Computed values

trigonal InSeBr (indium selenide bromide) (space group P3m1)
functional: DFT (LDA)
directionally averaged hole effective mass (harmonic mean): 0.614 m₀

AgAlTiSe4 (space group I-4)
functional: DFT (r2SCAN)
directionally averaged hole effective mass (harmonic mean): 1.154 m₀

rhombohedral CaNiF6 (space group R-3)
functional: DFT (LDA)
remark: doubtful
directionally averaged hole effective mass (harmonic mean): 3.600 m₀

BiOF (space group P3m1)
functional: rev-vdW-DF2
directionally averaged hole effective mass (harmonic mean): 1.651 m₀
optical transition energy (median): 5.612 eV

Ba3RhC3N3 (space group P63/m), +1.6% uniaxial strain along [11-20]
functional: DFT (r2SCAN)
directionally averaged hole effective mass (harmonic mean): 1.456 m₀
strain energy per atom: 0.993 meV per atom
uniaxial stress (tension positive): 1.024 GPa

orthorhombic ordered Mg0.5Zn0.5S (space group Pmc21), -1.2% uniaxial strain along [010]
functional: TASK
directionally averaged hole effective mass (harmonic mean): 0.827 m₀

chalcopyrite-type CuPN2, +0.8% biaxial strain in the (100) plane
functional: DFT (PBEsol)
remark: doubtful
directionally averaged hole effective mass (harmonic mean): 1.740 m₀

monoclinic Tl2HfCl4Br2 (space group C2/m)
functional: DFT (r2SCAN)
directionally averaged hole effective mass (harmonic mean): 1.429 m₀

rhombohedral GaAl3BN5 (space group R3m)
functional: mBJ
directionally averaged hole effective mass (harmonic mean): 0.771 m₀

monoclinic Mg2Zn2TeS3 (space group Cm)
functional: DFT (r2SCAN)
remark: doubtful
directionally averaged hole effective mass (harmonic mean): 0.453 m₀

cubic Sc2Hg3Sb4 (space group P-43m)
functional: DFT (PBEsol)
directionally averaged hole effective mass (harmonic mean): 0.113 m₀

triclinic PtS2Cl6 (space group P-1)
functional: TASK
remark: doubtful
directionally averaged hole effective mass (harmonic mean): 1.964 m₀